Computed values

According to r²SCAN, Ti2Mo3Mn6In in Immm has a bulk modulus K of 109 GPa.